Relaxed structures from a DFT study of these cases:
- an O vacancy with added 2 H near the interface of amorphous SiO2 on amorphous InGaZnO4
- an O vacancy near the interface of amorphous SiO2 on amorphous InGaZnO4

They can include metastable forms and reference structures, such as a clean host or a free molecule. Learned potentials proposed many of the starting structures, and made any amorphous part.

A periodic cell (Ga20H2In20O149Si35Zn20), relaxed in r2SCAN:
246
Lattice="11 0 0 0 11 0 0 0 26.3236" pbc="T T T"
O 6.928 4.585 0.006
Si 9.353 10.061 0.02
O 4.77 10.392 0.023
O 7.666 10.031 0.121
O 9.875 0.535 0.246
Zn 8.853 2.047 0.204
O 6.833 1.931 0.327
O 4.691 3.727 0.546
Zn 0.468 5.889 0.486
O 1.585 7.538 0.45
Ga 6.319 0.205 0.702
O 2.125 2.556 0.703
O 2.12 10.461 0.782
In 5.439 5.86 0.917
O 9.563 5.963 1.028
O 6.716 7.517 1.102
O 10.053 9.073 1.12
H 9.839 3.121 1.238
Ga 0.993 8.832 1.827
Zn 3.109 3.879 1.91
In 8.706 7.615 1.889
O 1.134 4.802 2.114
In 1.963 1.041 2.203
Ga 10.781 3.541 2.452
O 6.128 10.85 2.463
O 4.322 5.441 2.65
Zn 4.688 9.434 2.64
O 2.743 8.474 2.803
O 0.028 7.533 3.004
O 6.15 2.919 3.132
O 0.794 10.319 3.107
H 8.889 4.834 3.226
O 0.488 2.11 3.312
O 3.581 10.963 3.3
O 3.231 2.564 3.406
Zn 1.198 6.128 3.556
O 9.375 4.11 3.663
Zn 3.832 7.081 3.747
O 8.271 8.607 3.675
Zn 7.95 2.642 3.776
Ga 5.56 4.547 3.77
Zn 7.511 10.366 3.809
In 5.124 1.266 3.971
O 7.018 5.662 4.015
Ga 2.308 9.873 4.123
O 8.663 0.9 4.163
O 5.231 8.336 4.216
In 10.702 0.643 4.674
Zn 6.931 7.523 4.803
In 10.067 8.153 4.785
O 2.533 6.214 4.899
Ga 2.6 2.253 5.14
O 6.269 10.955 5.256
O 1.801 0.601 5.359
O 4.78 4.549 5.448
O 7.229 3.045 5.666
O 2.72 9.042 5.675
In 7.98 5.028 5.829
O 10.716 9.825 5.77
O 4.293 1.898 5.929
O 8.662 6.996 5.891
Zn 5.121 9.407 5.953
O 1.824 3.631 6.128
O 0.29 6.934 6.069
Ga 3.157 4.97 6.246
In 7.924 1.145 6.416
O 10.121 1.809 6.373
Ga 1.983 7.541 6.471
Ga 5.542 3.361 6.739
Zn 10.928 3.539 6.683
O 6.231 7.931 6.881
In 1.978 10.471 7.217
O 9.514 4.754 7.279
O 3.216 6.427 7.394
Ga 10.093 6.607 7.478
O 8.214 10.381 7.454
O 6.622 4.82 7.597
Zn 10.076 9.732 7.621
O 4.261 10.102 7.593
Ga 4.481 0.909 7.732
O 6.117 1.731 7.692
O 3.976 3.904 7.917
Ga 7.552 8.708 7.926
Zn 5.213 6.694 8.012
O 1.6 8.562 8.115
O 2.721 1.258 8.19
O 9.272 8.045 8.342
Zn 10.317 1.531 8.453
O 8.483 2.158 8.506
O 0.336 10.917 8.499
Ga 2.439 3.014 8.578
O 0.562 3.208 8.741
Ga 7.896 3.939 8.71
O 0.439 6.059 8.735
In 2.255 6.97 9.414
Ga 6.777 1.401 9.478
O 4.327 7.612 9.522
O 6.852 9.044 9.616
Ga 10.755 4.649 9.674
O 4.984 0.673 9.765
In 4.773 9.576 9.804
Zn 4.881 4.199 9.925
O 8.92 4.888 9.934
O 6.605 3.238 9.972
Zn 0.925 9.672 10.03
O 3.177 3.026 10.324
O 6.187 5.914 10.542
O 3.4 5.578 10.614
O 2.826 10.098 10.792
O 7.636 0.645 10.909
In 8.362 9.584 10.932
O 10.296 10.338 10.886
In 3.163 1.103 11.06
O 1.333 8.001 11.085
O 0.498 4.948 11.336
Ga 7.877 5.793 11.257
Ga 4.743 6.712 11.343
O 9.744 2.489 11.427
Zn 2.331 4.262 11.569
O 8.914 7.261 11.679
Ga 10.572 0.887 11.87
In 7.716 2.594 11.878
O 1.269 1.604 11.991
O 4.758 8.489 12.047
O 5.676 2.487 12.388
In 0.109 6.896 12.35
Zn 10.503 3.832 12.619
O 7.638 4.582 12.642
In 2.678 8.918 12.741
O 7.572 9.454 12.866
O 3.583 1.089 13.139
O 4.543 5.705 13.107
O 9.916 0.049 13.448
O 2.164 6.862 13.397
O 2.426 4.171 13.502
Ga 5.751 9.177 13.538
Si 5.096 1.518 13.59
O 10.206 5.493 13.646
Zn 8.489 7.859 13.568
O 5.923 0.117 13.679
O 10.38 8.377 13.699
Zn 7.903 0.17 13.785
O 1.354 10.14 13.775
In 5.941 4.213 13.916
Si 3.093 5.627 13.922
In 1.878 2.052 14.02
O 8.2 2.076 14.059
O 10.833 2.684 14.146
Si 10.821 9.865 14.161
O 6.616 7.718 14.411
O 4.072 9.193 14.518
O 5.105 2.522 14.829
Si 9.457 2.54 15.002
Si 9.752 5.451 15.195
O 8.641 6.636 15.429
O 3.407 5.673 15.509
O 9.099 4.022 15.57
O 6.347 5.276 15.571
Si 6.987 6.71 15.642
O 10.364 9.997 15.728
O 2.081 2.036 16.001
O 0.058 5.719 16.095
Si 4.05 9.689 16.078
O 9.741 1.536 16.234
O 5.374 10.596 16.269
O 7.894 10.77 16.443
O 2.741 10.525 16.491
Si 9.502 10.994 16.657
Si 3.589 5.134 17.029
Si 2.467 1.002 17.143
O 4.378 3.75 17.074
O 6.651 7.404 17.06
O 4.22 8.469 17.112
Si 6.51 0.192 17.223
O 6.316 1.791 17.379
O 2.089 4.975 17.645
Si 0.579 5.545 17.601
Si 4.964 2.529 17.923
Si 5.261 7.51 17.888
O 3.793 1.414 18.003
O 4.453 6.121 17.989
O 1.274 0.897 18.229
O 9.907 10.752 18.194
O 0.552 7.028 18.261
O 10.572 4.572 18.418
O 6.478 10.54 18.705
Si 10.908 0.715 19.038
O 10.077 2.089 19.235
O 5.739 8.092 19.335
O 5.369 3.089 19.399
O 2.592 8.157 19.563
Si 10.343 3.604 19.685
Si 1.154 7.419 19.693
Si 5.877 9.627 19.886
O 4.353 9.995 20.314
O 3.136 4.035 20.403
O 0.242 0.074 20.475
O 0.166 8.433 20.477
O 0.665 3.558 20.604
Si 4.718 3.87 20.635
O 9.103 4.147 20.597
O 1.363 6.072 20.554
O 5.281 5.383 20.821
Si 3.328 8.862 20.83
Si 1.784 4.603 21.049
O 6.744 9.818 21.23
Si 0.609 9.757 21.315
O 4.024 7.676 21.706
O 2.184 9.626 21.68
O 4.977 3.042 22.001
Si 5.008 6.433 22.019
Si 8.828 4.005 22.181
O 6.46 7.017 22.371
O 7.572 3.039 22.455
O 1.929 4.713 22.654
O 8.889 8.063 22.732
O 10.844 9.828 22.716
Si 6.766 10.4 22.758
O 6.094 0.869 22.863
O 10.206 3.51 22.876
O 8.52 5.442 22.91
Si 6.139 2.469 22.956
Si 7.849 6.91 23.136
O 8.35 10.628 23.093
O 4.384 5.58 23.279
Si 9.434 9.466 23.359
Si 2.933 5.093 23.849
O 6.089 9.399 23.805
Si 10.585 3.54 24.45
O 5.839 2.956 24.478
O 2.376 6.402 24.648
O 0.731 2.448 24.767
O 2.978 3.755 24.782
O 7.602 6.953 24.752
O 9.674 9.314 24.942
O 2.872 9.14 25.029
O 2.965 0.976 25.098
O 9.104 3.264 25.119
O 10.886 5.021 25.087
Si 2.233 2.427 25.404
In 8.714 5.348 25.586
Si 2.791 7.62 25.641
In 6.218 8.49 25.602
Si 3.17 10.528 25.861
Si 6.003 3.254 26.058
O 4.34 7.311 26.122

A periodic cell (Ga20H2In20O149Si35Zn20), relaxed in r2SCAN:
246
Lattice="11 0 0 0 11 0 0 0 26.3236" pbc="T T T"
O 6.888 4.49 0.024
O 4.682 10.294 0.096
O 7.596 9.963 0.173
Si 9.281 10.04 0.155
O 6.684 1.858 0.394
Zn 0.598 5.75 0.494
O 1.565 7.477 0.487
Zn 8.708 2.033 0.644
O 4.62 3.75 0.556
Ga 6.223 0.116 0.727
O 9.716 0.485 0.655
O 2.183 2.5 0.688
O 2.009 10.385 0.73
In 5.409 5.787 0.969
O 6.8 7.34 1.101
O 9.984 8.9 1.112
O 9.606 5.513 1.36
Ga 0.907 8.742 1.864
Zn 2.961 3.918 1.966
In 8.736 7.391 2.029
In 1.83 0.989 2.087
H 8.781 3.019 2.177
O 1.098 4.819 2.161
O 6.056 10.771 2.501
Ga 10.35 4.094 2.575
O 4.246 5.411 2.683
Zn 4.572 9.394 2.674
O 2.634 8.524 2.834
O 0.139 2.288 3.033
O 5.881 2.848 3.139
O 10.93 7.519 3.086
O 0.694 10.388 3.089
O 3.482 0.007 3.263
O 2.69 2.604 3.45
H 0.975 2.701 3.379
Zn 7.74 2.481 3.511
Zn 3.629 7.037 3.721
O 8.158 8.521 3.701
Ga 5.51 4.54 3.794
Zn 7.435 10.265 3.84
O 6.99 5.636 3.919
Zn 0.816 5.956 3.907
In 5.076 1.131 4.033
Ga 2.208 9.934 4.137
O 8.549 0.855 4.155
O 5.097 8.253 4.242
O 10.204 4.641 4.37
In 10.608 0.661 4.612
In 9.939 8.195 4.846
O 2.413 6.187 4.944
Zn 6.806 7.44 4.868
O 1.693 0.624 5.345
Ga 2.582 2.243 5.261
O 6.218 10.863 5.296
O 7.271 3.117 5.494
O 4.731 4.571 5.453
In 8.288 4.987 5.493
O 2.607 9.075 5.685
O 10.561 9.897 5.755
O 4.285 1.89 5.876
O 8.566 7.003 5.936
Zn 5.022 9.308 5.981
O 0.194 7.011 6.116
O 10.105 1.923 6.24
Zn 10.842 3.726 6.218
In 7.918 1.223 6.348
O 1.838 3.618 6.293
Ga 3.143 5.027 6.3
Ga 1.896 7.571 6.514
Ga 5.608 3.494 6.732
O 6.192 7.933 6.942
In 1.97 10.515 7.235
O 9.489 4.776 7.284
O 3.041 6.444 7.442
Ga 10.012 6.644 7.537
O 8.156 10.507 7.494
O 6.133 1.83 7.595
O 6.651 4.893 7.574
Zn 10.032 9.855 7.649
O 4.228 10.14 7.571
Ga 4.519 0.949 7.703
O 4.012 3.93 7.907
Ga 7.521 8.81 7.875
O 2.747 1.309 8.111
O 1.567 8.641 8.18
Zn 10.389 1.709 8.29
Zn 5.647 6.603 8.35
O 9.231 8.149 8.327
O 0.318 0.035 8.447
O 8.501 2.212 8.412
Ga 2.401 3.061 8.477
Ga 7.973 4.012 8.597
O 0.575 3.243 8.801
O 0.369 6.16 8.795
Ga 6.85 1.446 9.389
In 2.282 6.97 9.406
O 4.348 7.619 9.504
O 6.836 9.061 9.59
O 5.042 0.71 9.67
Ga 10.779 4.674 9.67
In 4.765 9.599 9.745
O 6.64 3.284 9.902
Zn 4.856 4.11 9.865
O 8.941 4.904 9.912
Zn 0.94 9.652 9.972
O 3.158 3.023 10.256
O 6.254 6.052 10.402
O 3.462 5.552 10.586
O 2.854 10.125 10.738
O 7.686 0.682 10.841
O 10.327 10.328 10.833
In 8.384 9.596 10.861
In 3.163 1.124 11.008
O 1.391 8.009 11.096
Ga 7.913 5.838 11.199
O 0.529 4.969 11.338
Ga 4.766 6.723 11.31
O 9.766 2.523 11.411
Zn 2.354 4.255 11.531
O 8.957 7.287 11.644
Ga 10.582 0.901 11.791
In 7.732 2.653 11.798
O 1.279 1.608 11.963
O 4.765 8.492 12.037
O 5.702 2.497 12.337
In 0.143 6.901 12.345
Zn 10.552 3.836 12.619
O 7.606 4.638 12.571
In 2.7 8.924 12.726
O 7.578 9.468 12.788
O 3.608 1.106 13.085
O 4.574 5.717 13.075
O 9.937 0.064 13.38
O 2.189 6.861 13.395
Si 5.121 1.533 13.543
O 2.461 4.163 13.463
Zn 8.512 7.893 13.528
Ga 5.769 9.194 13.511
Zn 7.923 0.206 13.642
O 10.226 5.502 13.648
O 5.942 0.128 13.65
O 10.402 8.395 13.67
O 1.374 10.16 13.752
In 5.968 4.225 13.894
Si 3.121 5.619 13.895
In 1.891 2.035 13.989
O 8.214 2.094 13.995
Si 10.834 9.89 14.119
O 10.852 2.689 14.15
O 6.666 7.76 14.393
O 4.096 9.205 14.506
O 5.135 2.532 14.786
Si 9.453 2.539 14.971
Si 9.754 5.444 15.193
O 8.663 6.647 15.429
O 9.071 4.019 15.53
O 6.357 5.311 15.535
O 3.429 5.644 15.485
Si 7.011 6.738 15.622
O 10.356 10.024 15.678
O 2.134 2.041 15.964
O 0.04 5.657 16.135
Si 4.067 9.691 16.07
O 9.706 1.538 16.212
O 5.391 10.593 16.279
O 2.756 10.528 16.476
O 7.902 10.738 16.514
Si 9.505 10.992 16.648
Si 3.605 5.117 17.011
O 6.652 7.422 17.04
Si 2.496 1.011 17.118
O 4.413 3.741 17.062
O 4.214 8.464 17.102
Si 6.514 0.18 17.258
O 6.335 1.783 17.402
O 2.108 4.952 17.635
Si 0.586 5.493 17.632
Si 4.982 2.528 17.933
Si 5.262 7.504 17.87
O 3.811 1.414 17.998
O 4.466 6.11 17.968
O 1.297 0.934 18.197
O 9.97 10.727 18.166
O 0.543 6.98 18.286
O 10.62 4.511 18.495
O 6.437 10.543 18.749
Si 10.959 0.681 19.027
O 10.104 2.031 19.276
O 5.732 8.07 19.325
O 5.361 3.096 19.414
O 2.583 8.058 19.624
Si 1.119 7.367 19.73
Si 10.376 3.534 19.757
Si 5.843 9.595 19.906
O 4.311 9.937 20.331
O 0.339 0.021 20.442
O 3.148 4.103 20.416
O 0.141 8.4 20.502
O 1.264 6.018 20.598
O 0.687 3.48 20.7
Si 4.721 3.868 20.66
O 9.135 4.04 20.685
O 5.354 5.349 20.895
Si 3.325 8.784 20.876
Si 1.776 4.581 21.092
Si 0.616 9.717 21.333
O 6.69 9.745 21.268
O 4.075 7.628 21.75
O 2.175 9.523 21.741
O 4.919 3 22.014
Si 5.062 6.396 22.094
Si 8.807 3.941 22.261
O 7.496 3.048 22.531
O 6.498 6.976 22.515
O 1.935 4.708 22.69
O 10.825 9.863 22.713
Si 6.734 10.358 22.785
O 6.04 0.822 22.855
O 8.589 5.421 22.91
O 8.923 8.072 22.875
Si 6.071 2.42 22.982
O 10.083 3.358 23.069
O 8.318 10.634 23.067
Si 7.926 6.864 23.225
O 4.404 5.54 23.336
Si 9.433 9.528 23.412
Si 2.958 5.022 23.883
O 6.104 9.382 23.886
O 5.754 2.867 24.513
Si 10.546 3.414 24.617
O 3.001 3.642 24.743
O 0.739 2.354 24.82
O 2.393 6.278 24.759
O 7.712 6.866 24.85
O 2.847 9.041 25.028
O 9.703 9.546 24.996
O 2.961 0.88 25.082
O 10.855 4.948 25.158
Si 2.261 2.34 25.394
O 9.189 3.125 25.494
In 6.266 8.382 25.643
Si 2.79 7.548 25.697
In 8.721 5.246 25.774
Si 3.117 10.434 25.858
Si 5.915 3.194 26.085
O 4.34 7.278 26.2

A periodic cell (Ga20H2In20O149Si35Zn20, charge +4), relaxed in r2SCAN:
246
Lattice="11 0 0 0 11 0 0 0 26.3236" pbc="T T T"
O 7.14 4.466 0.051
Zn 0.807 5.888 0.148
O 7.682 9.935 0.158
O 4.756 10.25 0.216
O 6.71 1.856 0.396
O 4.824 3.893 0.53
O 1.737 7.601 0.503
O 2.455 2.584 0.589
Ga 6.331 0.154 0.691
O 2.104 10.503 0.728
O 9.848 5.693 1.048
In 5.679 5.793 0.979
O 10.166 9.19 1.01
O 7.064 7.331 1.084
Zn 9.671 1.292 1.542
Ga 1.082 9.039 1.696
Zn 3.196 4.004 1.846
In 9.038 7.574 1.812
O 1.315 5.028 1.97
In 1.948 1.261 2.104
O 0.065 2.413 2.245
Ga 10.637 4.204 2.164
O 6.079 10.793 2.464
Zn 4.53 9.59 2.562
O 4.412 5.546 2.668
O 2.698 8.646 2.861
O 10.983 7.697 2.974
O 0.778 10.576 3.014
O 8.871 0.982 3.217
O 6.177 2.999 3.216
O 3.539 0.163 3.314
H 8.575 4.923 3.3
O 2.93 2.749 3.383
O 9.25 4.222 3.418
Zn 1.305 6.383 3.37
O 8.354 8.724 3.447
Zn 7.632 10.492 3.625
Zn 3.842 7.146 3.73
In 5.21 1.313 3.93
Ga 5.558 4.587 3.858
Zn 8.042 2.661 4.044
O 7.002 5.737 3.993
Ga 2.248 10.104 4.142
O 5.165 8.455 4.271
Zn 6.937 7.689 4.448
In 10.561 0.737 4.505
In 9.98 8.279 4.799
O 2.453 6.397 4.863
O 6.758 0.469 5.036
O 1.59 0.826 5.247
Ga 2.618 2.382 5.173
O 4.677 4.672 5.48
O 9.588 2.119 5.67
O 2.553 9.26 5.736
O 10.599 10.02 5.742
O 4.313 1.892 5.848
O 7.096 3.326 5.782
O 8.403 7.316 5.756
In 7.723 5.369 6.006
O 0.132 7.154 6.142
Zn 4.795 8.926 6.149
Ga 3.033 5.142 6.234
O 1.882 3.659 6.279
Ga 1.816 7.736 6.546
In 7.753 1.35 6.673
Ga 5.425 3.471 6.797
Zn 10.262 3.242 7.085
O 6.105 7.764 7.087
In 1.538 10.69 7.172
O 9.333 5.033 7.309
O 2.897 6.53 7.416
O 8.017 10.429 7.372
Ga 4.428 0.876 7.616
Ga 10.064 6.739 7.617
Zn 9.849 9.892 7.62
O 4.456 10.073 7.598
O 6.504 4.946 7.776
O 5.982 1.866 7.863
O 3.924 3.963 7.928
Ga 7.384 8.798 7.908
O 2.644 1.267 7.974
O 1.469 8.793 8.191
O 8.711 2.496 8.273
Ga 2.271 3.055 8.314
O 9.137 8.169 8.338
O 10.972 0.17 8.506
Zn 5.639 6.617 8.591
O 0.456 3.342 8.659
Ga 7.773 4.005 8.81
O 0.315 6.225 8.892
In 2.213 6.981 9.444
Zn 9.634 1.229 9.528
O 4.229 7.587 9.583
O 6.74 9.065 9.647
Ga 10.719 4.694 9.693
O 4.685 0.638 9.753
Zn 4.648 4.114 9.814
In 4.642 9.55 9.787
Ga 6.283 1.483 9.899
O 6.476 3.345 10.043
Zn 0.818 9.617 10.03
O 8.884 4.83 10.053
O 2.951 2.966 10.166
O 7.863 0.708 10.386
O 6.252 6.158 10.519
O 3.427 5.513 10.619
O 2.686 10.058 10.778
In 8.294 9.562 10.929
O 10.251 10.4 10.938
In 2.934 1.075 10.992
O 1.287 7.955 11.129
Ga 7.887 5.849 11.304
O 9.776 2.319 11.423
O 0.484 4.907 11.35
Ga 4.705 6.709 11.396
Zn 2.312 4.203 11.527
O 8.928 7.305 11.706
O 5.913 1.757 11.962
In 7.814 2.6 12.003
O 1.232 1.626 12.11
O 4.707 8.499 12.076
Ga 10.616 0.777 12.177
In 0.107 6.845 12.425
O 7.511 4.579 12.615
Zn 10.664 3.741 12.653
In 2.649 8.901 12.781
O 7.513 9.523 12.846
O 3.609 1.018 13.005
O 4.535 5.731 13.102
Si 5.162 1.361 13.364
O 2.144 6.827 13.426
O 2.423 4.141 13.463
Zn 8.495 7.945 13.581
Ga 5.712 9.126 13.596
O 9.838 10.919 13.619
O 10.17 5.415 13.652
O 10.392 8.3 13.816
O 1.305 10.134 13.774
O 5.871 0.025 13.944
Si 3.079 5.593 13.928
In 5.972 4.418 14.032
Zn 7.841 0.086 14.124
In 2.002 2.038 14.075
O 8.227 2.032 14.069
O 10.845 2.567 14.147
O 5.174 2.617 14.346
Si 10.829 9.779 14.306
O 6.696 7.699 14.422
O 4.037 9.099 14.562
Si 9.479 2.499 15.041
Si 9.785 5.415 15.235
O 3.48 5.569 15.487
O 8.71 6.623 15.513
O 9.114 3.982 15.581
O 6.407 5.331 15.717
Si 7.075 6.763 15.73
O 10.438 9.933 15.877
O 2.155 1.992 16.032
O 0.125 5.618 16.097
Si 4.02 9.565 16.14
O 9.744 1.487 16.261
O 5.386 10.386 16.404
O 7.913 10.72 16.392
O 2.743 10.463 16.515
Si 9.523 10.955 16.734
O 4.443 3.629 16.979
Si 3.669 5.035 17.021
O 6.663 7.511 17.086
O 4.123 8.298 17.122
Si 2.475 0.932 17.183
Si 6.53 0.083 17.264
O 6.288 1.682 17.339
O 2.171 4.894 17.636
Si 0.668 5.493 17.611
Si 4.971 2.45 17.937
Si 5.255 7.45 17.911
O 4.572 5.99 17.979
O 3.784 1.355 18.058
O 1.235 0.834 18.206
O 0.674 6.992 18.226
O 9.838 10.769 18.29
O 10.662 4.564 18.481
O 6.613 10.485 18.761
Si 10.911 0.702 19.093
O 10.135 2.101 19.299
O 5.374 3.062 19.387
O 5.718 8.054 19.351
O 2.682 8.126 19.569
Si 1.235 7.405 19.67
Si 10.415 3.608 19.754
Si 5.915 9.583 19.904
O 4.395 10.014 20.284
O 0.238 8.434 20.422
O 0.289 0.071 20.52
O 3.171 4.002 20.482
O 1.425 6.071 20.56
O 0.695 3.574 20.733
Si 4.758 3.831 20.651
O 9.172 4.136 20.684
O 5.322 5.347 20.83
Si 3.4 8.862 20.824
Si 1.836 4.624 21.107
Si 0.677 9.727 21.305
O 6.727 9.715 21.287
O 4.148 7.707 21.712
O 2.247 9.597 21.687
O 5.043 2.998 22.015
Si 5.097 6.436 21.997
Si 8.881 3.86 22.235
O 6.582 6.918 22.377
O 7.63 2.897 22.467
O 1.981 4.807 22.723
O 9.004 7.899 22.666
O 10.9 9.742 22.711
Si 6.776 10.316 22.797
O 6.114 0.789 22.947
Si 6.178 2.393 22.978
O 10.183 3.253 22.995
O 8.598 5.263 23.078
Si 7.959 6.781 23.138
O 8.379 10.496 23.073
O 4.471 5.655 23.308
Si 9.473 9.335 23.27
Si 3.081 5.056 23.861
O 6.117 9.336 23.889
O 5.952 2.966 24.489
Si 10.78 3.356 24.476
O 3.237 3.645 24.646
O 1 2.353 24.702
O 7.748 6.869 24.77
O 2.528 6.22 24.923
O 9.636 9.135 24.875
O 10.939 4.907 25.001
O 3.003 9.056 25.043
O 3.184 0.877 25.058
Si 2.509 2.355 25.306
H 9.237 2.047 25.535
O 9.505 2.999 25.506
In 8.836 5.206 25.535
In 6.4 8.363 25.615
Si 2.991 7.58 25.733
Si 3.253 10.457 25.862
Si 6.104 3.206 26.079
O 9.727 0.561 26.185
Si 9.327 10.018 26.173
O 4.534 7.304 26.255

A periodic cell (Ga20H2In20O149Si35Zn20, charge +2), relaxed in r2SCAN:
246
Lattice="11 0 0 0 11 0 0 0 26.3236" pbc="T T T"
O 7.032 4.541 0.048
O 7.665 9.978 0.137
O 6.62 1.915 0.382
Zn 0.537 5.876 0.439
O 4.722 3.926 0.484
O 1.645 7.557 0.525
Ga 6.317 0.193 0.64
O 2.305 2.527 0.658
O 2.204 10.458 0.788
In 5.567 5.87 0.923
O 9.641 6.098 0.95
O 6.797 7.524 1.121
O 10.127 9.319 1.093
Zn 9.726 1.808 1.384
Zn 3.198 3.982 1.842
In 8.821 7.773 1.761
Ga 1.09 8.949 1.808
O 1.274 4.864 2.063
In 2.188 1.104 2.187
Ga 10.949 3.516 2.427
O 6.1 10.822 2.411
O 4.434 5.534 2.667
Zn 4.701 9.506 2.776
O 2.802 8.592 2.881
O 0.038 7.686 2.997
O 9.038 1.069 3.13
O 0.891 10.451 3.078
O 6.418 3.073 3.199
H 9.109 4.928 3.17
O 3.499 2.679 3.321
O 3.651 0.069 3.433
Zn 1.129 6.19 3.475
O 8.312 8.775 3.518
Zn 7.754 10.636 3.513
O 0.948 2.308 3.565
O 9.617 4.298 3.706
Zn 3.784 7.078 3.73
Ga 5.63 4.606 3.813
In 5.293 1.427 3.856
Zn 8.239 2.748 3.984
O 7.037 5.784 4.028
Ga 2.34 9.996 4.22
O 5.171 8.352 4.355
In 10.724 0.742 4.471
Zn 6.964 7.693 4.585
In 10.011 8.28 4.759
Ga 2.525 2.337 4.944
O 2.419 6.272 4.868
O 6.775 0.438 4.986
O 1.799 0.625 5.392
O 4.757 4.693 5.459
O 9.661 2.048 5.696
O 10.597 10.01 5.723
O 4.335 1.943 5.782
O 7.162 3.268 5.807
O 8.504 7.276 5.824
O 2.666 9.087 5.78
In 7.865 5.281 5.91
O 0.142 7.116 6.118
O 1.967 3.548 6.25
Ga 3.083 5.05 6.205
Zn 4.747 8.837 6.223
Ga 1.837 7.608 6.537
In 7.827 1.307 6.577
Ga 5.483 3.487 6.756
Zn 10.337 3.161 7.092
O 6.156 7.791 7.11
Ga 4.428 0.866 7.306
O 9.373 4.964 7.343
In 1.675 10.612 7.261
O 2.93 6.423 7.42
O 8.053 10.481 7.518
Ga 10.047 6.733 7.578
Zn 9.902 9.893 7.569
O 4.474 10.098 7.635
O 6.576 4.938 7.737
O 5.993 1.74 7.795
O 4.013 3.91 7.929
Ga 7.435 8.805 7.944
O 2.779 1.2 8.107
O 1.518 8.715 8.192
O 8.735 2.416 8.289
Ga 2.357 2.997 8.29
O 9.186 8.181 8.356
O 0.055 0.099 8.547
O 0.537 3.326 8.639
Zn 5.68 6.581 8.569
Ga 7.859 3.999 8.747
O 0.329 6.229 8.855
In 2.247 6.963 9.429
Zn 9.659 1.16 9.544
Ga 6.387 1.408 9.614
Ga 10.765 4.689 9.643
O 4.271 7.587 9.558
O 6.784 9.027 9.68
Zn 4.709 4.054 9.84
In 4.679 9.557 9.818
O 6.545 3.253 9.972
O 8.927 4.807 10.037
Zn 0.825 9.624 10.018
O 4.898 0.566 10.174
O 3.003 2.959 10.173
O 7.83 0.722 10.506
O 6.263 6.085 10.509
O 3.449 5.501 10.604
O 2.682 10.067 10.781
O 10.242 10.411 10.936
In 3.017 1.08 11.029
In 8.33 9.505 10.953
O 1.287 7.954 11.104
O 0.506 4.899 11.32
Ga 7.91 5.804 11.297
O 9.779 2.302 11.4
Ga 4.727 6.673 11.388
Zn 2.328 4.189 11.513
O 8.932 7.283 11.695
In 7.763 2.562 11.879
O 1.257 1.625 12.097
O 4.71 8.462 12.058
Ga 10.64 0.791 12.175
O 5.751 2.376 12.346
In 0.123 6.833 12.397
Zn 10.605 3.736 12.582
O 7.594 4.55 12.611
In 2.646 8.903 12.737
O 7.55 9.467 12.871
O 3.572 1.045 13.092
O 4.558 5.669 13.095
O 2.175 6.826 13.384
Si 5.084 1.457 13.539
O 2.429 4.144 13.459
Ga 5.712 9.138 13.543
O 10.201 5.398 13.624
Zn 8.48 7.87 13.596
O 9.85 10.913 13.601
O 5.902 0.067 13.723
O 10.385 8.274 13.801
O 1.299 10.098 13.774
In 5.941 4.165 13.919
Si 3.101 5.593 13.91
Zn 7.848 0.093 14.037
O 8.208 2.029 14.031
In 1.979 2.084 14.092
O 10.824 2.566 14.094
Si 10.818 9.754 14.286
O 6.611 7.679 14.384
O 4.036 9.159 14.518
O 5.018 2.504 14.748
Si 9.463 2.487 14.992
Si 9.75 5.399 15.183
O 8.627 6.577 15.399
O 3.412 5.612 15.49
O 9.112 3.964 15.556
O 6.337 5.234 15.56
Si 6.976 6.669 15.627
O 10.4 9.91 15.856
O 2.025 2.023 16.066
O 0.048 5.674 16.089
Si 4.023 9.649 16.084
O 9.753 1.482 16.218
O 5.366 10.534 16.269
O 7.888 10.758 16.365
O 2.724 10.508 16.48
Si 9.501 10.959 16.697
Si 3.587 5.085 17.023
O 6.632 7.382 17.028
O 4.369 3.695 17.054
O 4.189 8.422 17.104
Si 6.501 0.153 17.207
Si 2.433 0.961 17.183
O 6.283 1.747 17.353
O 2.085 4.93 17.627
Si 0.582 5.522 17.599
Si 4.941 2.486 17.933
Si 5.248 7.474 17.877
O 3.766 1.374 18.027
O 4.459 6.074 17.971
O 0.591 7.014 18.232
O 1.23 0.817 18.251
O 9.814 10.776 18.255
O 10.572 4.58 18.449
O 6.534 10.494 18.678
Si 10.866 0.708 19.085
O 10.078 2.107 19.266
O 5.745 8.066 19.313
O 5.353 3.059 19.397
O 2.628 8.14 19.542
Si 10.346 3.62 19.725
Si 1.188 7.407 19.667
Si 5.896 9.602 19.862
O 4.372 9.996 20.261
O 0.197 8.426 20.437
O 0.195 0.067 20.521
O 3.127 3.979 20.455
O 1.401 6.064 20.534
Si 4.716 3.835 20.645
O 0.655 3.567 20.658
O 9.125 4.172 20.664
O 5.254 5.36 20.81
Si 3.355 8.866 20.801
Si 1.79 4.604 21.077
O 6.742 9.803 21.216
Si 0.625 9.732 21.306
O 2.208 9.633 21.644
O 4.075 7.699 21.69
O 5.011 3.012 22.006
Si 5.02 6.426 22
Si 8.85 3.95 22.235
O 6.501 6.933 22.354
O 7.608 2.967 22.468
O 1.913 4.761 22.687
O 8.916 7.967 22.74
O 10.879 9.733 22.723
Si 6.784 10.366 22.749
O 6.117 0.835 22.928
O 10.199 3.397 22.946
Si 6.16 2.441 22.975
O 8.38 10.563 23.05
O 8.536 5.349 23.062
Si 7.854 6.846 23.175
O 4.379 5.616 23.282
Si 9.448 9.39 23.325
O 6.127 9.339 23.785
Si 2.968 5.059 23.862
O 5.888 3.018 24.47
Si 10.646 3.394 24.493
O 3.071 3.663 24.698
O 0.838 2.357 24.762
O 2.401 6.274 24.814
O 7.586 6.921 24.788
O 9.654 9.258 24.922
O 2.88 9.065 25.028
O 3.054 0.895 25.062
O 10.833 4.89 25.129
O 9.235 3.012 25.287
H 9.047 2.047 25.408
Si 2.352 2.356 25.357
In 8.752 5.302 25.591
In 6.231 8.475 25.599
Si 2.842 7.57 25.7
Si 3.23 10.454 25.828
Si 6.026 3.263 26.064
O 9.638 0.686 26.223
O 4.397 7.303 26.171
Si 9.322 10.132 26.234
O 4.814 10.279 26.303
